According to r²SCAN+rVV10, the band of the antisymmetric C-H stretch of CH3 bonded to C (12 modes per cell) at the reacting site after the step O-H* + Hf(OiPr)4 → O-Hf(OiPr)3* + iPrOH on hydroxylated (101) face of α-cristobalite SiO2 with 4.9 OH nm⁻² present as single silanols (cell area 1.6 nm²) (remark: such values missed their lab check in r2SCAN+rVV10; the product may have lower forms) has a lowest harmonic frequency in the band of 3084 1/cm and a harmonic vibrational frequency of the band's highest mode of 3117 1/cm.
At the rev-vdW-DF2 level, H in-diffusion at the Si-terminated (10-11) surface of hexagonal MoSi2 (H areal density 1.4 nm⁻², initial state: most stable surface site, final state: most stable subsurface site no deeper than 2.15 Å) (remark: not checked against measurements) shows an overall ΔE‡ (no ZPE correction) of 1.12 eV, a ΔZPE‡ of -0.08 eV and an attempt frequency at 300 °C of 1.2e+13 s⁻¹.
At the LC-ωPBE-D3(BJ)/SMD//B3LYP-D4 level, the aqueous cleavage of the Ge-O bond of Ge(OH)3-OSiH3 (a cluster model of SiGe's oxide) by HF2⁻ (4 further explicit waters, etchant at 1 mol/L, associative path) (remark: this method missed its lab check) shows a free energy of the pre-reaction complex with respect to the isolated reactants at 25 °C of 12.2 kJ mol⁻¹, a ΔG of TS1 for Ge-F bond formation at 25 °C with respect to the separate reactants of 32.5 kJ mol⁻¹, a Gibbs energy of the addition intermediate at 25 °C measured from the isolated reactants of 14.1 kJ mol⁻¹, a free energy of the second transition state (Ge–O bond breaking and hydrogen transfer) with respect to the isolated reactants at 25 °C of 43.0 kJ mol⁻¹ and a G(product complex) − G(separated reactants) at 25 °C of 0.6 kJ mol⁻¹.
According to r²SCAN, Mn substituting for Si at an undissociated 60° dislocation in Si (space group #227) (Burgers vector 1/2⟨110⟩, line along ⟨110⟩, glide plane (111), core structure: glide set, with a 5/7 ring and its core atoms paired along the line, one defect per 15.4 Å of line) (remark: not checked against measurements) has a charge transition level ε(+1/0) in the bulk, relative to the VBM of 0.17 eV and a charge transition level ε(0/-1) in the bulk, relative to the VBM of 0.51 eV.
At the r²SCAN ΔSCF on r²SCAN+rVV10 geometries level, a C atom (in C9H15Pt; bonded to H, 2 C and Pt, and to Pt of the surface; one of 2 alike) of the adsorbed product of the step Pt(MeCp)Me3 → C9H15Pt* + H* (Pt(MeCp)Me3 dissociates at a C-H bond of the ring's methyl) on uncovered (111) face of platinum (θ = 0.94 nm⁻²) (remark: not checked against measurements; the program warned about the relaxation's electronic state; the product may have lower forms) shows a core-level C 1s binding-energy shift (relative to C bonded to H, 2 C and Pt in gaseous Pt(MeCp)Me3, C-C 1.43 Å, C-Pt 2.33 Å, after adding the adsorbate-free surface's work function) of 0.27 eV, an initial-state part of the C 1s shift (relative to C bonded to H, 2 C and Pt in gaseous Pt(MeCp)Me3, C-C 1.43 Å, C-Pt 2.33 Å, after adding the adsorbate-free surface's work function) of 2.48 eV and a final-state (screening) part of the C 1s shift (relative to C bonded to H, 2 C and Pt in gaseous Pt(MeCp)Me3, C-C 1.43 Å, C-Pt 2.33 Å, after adding the adsorbate-free surface's work function) of -2.21 eV.
At the HSE06 level, the F_N-Fe_Ga complex in wurtzite GaN (space group #186) (charge +2, spin 5/2, about Cs symmetry, nucleus: Ga with 4 N at 1.93 to 1.97 Å, 3.1 Å from the atom with the most spin, mean of 2 alike) (remark: the isotropic part lacks core polarization) shows a smallest-magnitude principal value of the ⁶⁹Ga hyperfine tensor of 3.11 MHz, a ⁶⁹Ga A-tensor eigenvalue of intermediate magnitude of 3.81 MHz and a ⁶⁹Ga principal hyperfine coupling constant (largest in magnitude) of 6.85 MHz.
At the transition-state theory on PBEsol with r²SCAN+rVV10's prefactor level, a single Sn adatom at a close-packed step on vicinal Ag(100) (remark: the same calculation in r2SCAN+rVV10 missed its lab check on barriers) shows a single-path hop rate of a step-attached adatom along the step foot at 25 °C of 5e+06 s⁻¹, a single-path hop rate of a step-attached adatom along the step foot at 100 °C of 6.8e+07 s⁻¹, a single-path hop rate of a step-attached adatom along the step foot at 250 °C of 1.3e+09 s⁻¹ and a single-path hop rate of a step-attached adatom along the step foot at 400 °C of 7e+09 s⁻¹.
According to r²SCAN+rVV10, Sc-doped polar orthorhombic ZrO2 (Pca2₁) with Sc on 12.5% of cation sites and charge-compensating vacancies on 3.12% of O sites ((001) layer strained biaxially by -2%, random alloy modelled by a single Zr28Sc4O62 SQS, no domain walls, long axis as 1 and polarization direction as 3, fluorite taken as the nonpolar reference) (remark: not checked against measurements; the polar phase is strongly distorted) has an elastic modulus C11 of 343 GPa, an elastic modulus C22 of 422 GPa, an elastic modulus C33 of 429 GPa, an elastic modulus C23 of 166 GPa, an elastic modulus C13 of 96 GPa and an elastic modulus C12 of 200 GPa.